1. clean Mo(110) vs. a-Si₃N₄, σ(NH₂) = 4.3 nm⁻², σ(NH) = 4.3 nm⁻², initial uptake of Mo(CO)6 after the inhibitor benzotriazole (100 Pa; a layer with a one-molecule gap in each cell wherever it stays), precursor supplied at 10 Pa: transition-state theory on r²SCAN+rVV10 (no better than guessing on published processes) (remark: this method missed its lab check on sticking probabilities; first steps on ideal surfaces, not a film's selectivity; one patch of a glass that a learned potential made; the slab has a lower form; this approach missed its lab check on selectivity; uptake on Mo(110) may be too high; uptake on Si3N4 may be too high) log10 of the ratio of the uptake rate on Mo(110) to that on Si₃N₄ at 150 °C 13.4, log10 of the ratio of the uptake rate on Mo(110) to that on Si₃N₄ at 250 °C 11.6, log10 of the ratio of the uptake rate on Mo(110) to that on Si₃N₄ at 350 °C 10.3
2. polar orthorhombic (Pca21) ZrO₂ with Gd on 6.25% of the cation sites and compensating vacancies on 1.56% of the O sites, -1% biaxial strain relative to the polar phase's (111) plane, lowest-energy orientation for this phase, one Zr₃₀Gd₂O₆₃ SQS cell: GGA-PBEsol (remark: not checked against measurements) shortest axis of the pseudocubic unit cell 5.066 angstrom, intermediate pseudocubic lattice parameter 5.104 angstrom, long-axis lattice parameter of the pseudocubic cell 5.236 angstrom
3. zinc(II) oxide, N on the O site, minimum-energy configuration at every charge state: HSE (remark: not checked against measurements) lowest eigenvalue of the elastic dipole tensor in charge state -1, with the Fermi level at the VBM (positive for lattice expansion) 0.4 eV, elastic dipole tensor, middle principal component, q = -1, EF at VBM, positive if the defect expands the lattice 0.4 eV, highest elastic dipole principal value for the defect with charge -1, Fermi level at the top of the valence band (expansion positive) 1.3 eV
4. gas-phase dissociative ionization e⁻ + GeH3(SMe) → GeH3 + SMe⁺ + 2 e⁻: B2GP-PLYP-D3(BJ)//ωB97X-D3(BJ) (remark: not checked against measurements) thermodynamic threshold energy at 0 K 12.28 eV
5. reaction of Si(CH₃)(OSiH₃)₃ with NH₂OH in water to give Si(CH₃)(ONH₂)(OSiH₃)₂ and SiH₃(OH), un-ionized molecules at 1 M in pure water, without explicit solvation: ωB97M-V/SMD//B3LYP-D4 (remark: checked against only a few measurements) Gibbs free energy of reaction at 25 °C 15.4 kJ mol⁻¹, electronic energy change of the reaction 13.7 kJ mol⁻¹
6. NbRh3 (Pm-3m), r2SCAN structure: LAK + Boltzmann transport with a constant mean free path (remark: the same calculation in r2SCAN missed its lab check) 1/(e·abs(mean RH)) at 295 K 6.48 ×10²² cm⁻³, Hall mobility per nanometre of carrier mean free path (T = 295 K) 1.01 cm²/(V s)
7. initially clean Ru(0001) after adsorption of 15.9 S atoms per nm², lateral cell area of 0.76 nm²: RPBE//r²SCAN+rVV10 (remark: a rebuilt layer, which a real surface needn't reach; r2SCAN+rVV10 missed its lab check on level shifts) work function (WF) 4.83 eV, work function change relative to the unmodified surface 0.03 eV
8. a-InGaZnO₄ with 6.9 OH/nm², reaction O-SiH3* + H2O → O-SiH2(OH)* + H2 (co-reactant's ligand exchange; following O-H* + SiH3(NiPr2) → O-SiH3* + HNiPr2; the grafted Si is bonded to one O of the surface), 1.16 nm² slab cell: ωB97M-V//r²SCAN+rVV10 (remark: r2SCAN+rVV10 missed its lab check on barriers; a higher saddle may lie on the way; one patch of a glass that a learned potential made; the barrier may be largely the molecule's release from another site) Ea from the adsorbed state 1.59 eV, transition-state energy relative to the separated reactants 0.58 eV, reverse barrier height with respect to the products in their adsorbed state 1.86 eV
9. bixbyite indium(III) oxide (Ia3̄, cubic), complex formed by Ge on the In site and N on the O site, charge +3, spin 1/2, on the In site with 6 O at a mean 2.19 Å, about C1 symmetry, nucleus: In with 5 O at 2.12 to 2.15 Å, 2.88 Å from the atom with the most spin: HSE (remark: the isotropic part lacks core polarization) smallest-magnitude principal component of the indium-115 hyperfine interaction -15.3 MHz, ¹¹⁵In A-tensor principal component (middle in magnitude) -18.9 MHz, largest-magnitude principal component of the indium-115 hyperfine interaction -19.4 MHz
10. bare CoSi2(111), ending in a Si-Co-Si trilayer, C atom (bonded to H and 2 C, and to Si of the surface) of intact adsorbed MgCp2, coverage 0.91 per nm²: r²SCAN on r²SCAN+rVV10 geometries (remark: partly dissociated, with a bond stretched by over 18%) C Bader charge (ground state) -0.40 e, final-state Bader charge of C, including the core-hole charge -1.32 e, screening electrons gained by the adsorbate with the core hole (Bader count, which overstates charge transfer) 0.56
11. t-PbTiO₃, 180° domain wall, (100) wall plane, equibiaxial strain of +1% transverse to the polar axis: LDA on r²SCAN+rVV10 geometries (remark: not checked against measurements) domain wall energy 172.2 mJ/m²
12. amorphous indium gallium zinc oxide with an atomic ratio of In:Ga:Zn = 4:2:3, O atom (bonded to 3 In at 2.05 to 2.11 Å), pristine, quenched model 2: r²SCAN (remark: such values missed their lab check; a learned potential made the glass) ¹⁷O quadrupole coupling C_Q (eQV_zz/h) 5.77 MHz, ηQ 0.35